Computed values

Formula  Symmetry  Functional  Calculated largest E_g near the Fermi energy [eV]  Calculated E_gap (HOMO-LUMO) [eV]
chalcopyrite BeSiAs2  I-42d  PBEsol  0.905  0.905